When AgCuRuF6 (space group P42nm) is calculated with r2SCAN, the mean Bader charge (Ag) is 0.86 e, the mean Bader charge (Cu) is 1.17 e, the mean Bader charge (Ru) is 1.99 e and the mean Bader charge (F) is -0.67 e.
We ran r2SCAN on Rh2Sc3Y2 (space group C2/m, No. 12) and found that its mean Bader charge (Y) is 1.21 e, its mean Bader charge (Sc) is 1.03 e and its mean Bader charge (Rh) is -2.76 e.
When B2 AuY (space group Pm-3m, No. 221) is calculated with r2SCAN, the shear modulus is 34.8 GPa, the Young's modulus is 93.0 GPa, the Poisson ratio is 0.34, the density is 10.3 g/cm³, the hydrostatic bulk modulus is 95.2 GPa and the universal anisotropy index is 0.00.
We ran r2SCAN+rVV10 on PbCaSrCl6 (space group P4_2nm, No. 102) and found that its mean Bader basin volume (Sr) is 19.0 Å³, its mean Bader basin volume (Ca) is 13.3 Å³, its mean Bader basin volume (Pb) is 24.5 Å³ and its mean Bader basin volume (Cl) is 36.7 Å³.
When thulium oxyselenide (Tm2O2Se) (space group P-3m1, No. 164) is calculated with r2SCAN, the mean Bader basin volume (Tm) is 13.1 Å³, the mean Bader basin volume (O) is 13.7 Å³ and the mean Bader basin volume (Se) is 28.3 Å³.
When Zn3AuY (space group Cmcm, No. 63) is calculated with r2SCAN (remark: metallic, and in good metals electrons carry most of the heat), the bulk over shear modulus is 5.63, the longitudinal sound speed is 3.67 km/s, the transverse sound speed is 1.39 km/s, the mean sound speed is 1.58 km/s, the Debye temperature is 178 K and the minimum lattice thermal conductivity is 0.51 W/(m K).
We ran r2SCAN+rVV10 on ZnBa2As2 (space group Ibam, No. 72) and found that its mean electron effective mass is 0.55 electron masses.
We ran r2SCAN+rVV10 on Li2KAsBr6 (space group R-3, No. 148) and found that its field gradient Vzz (Br) is 26.8 ×10²¹ V/m², its field gradient's asymmetry (Br) is 0.07, its quadrupole coupling size (Br) is 200 MHz and its highest NQR line (Br) is 100 MHz.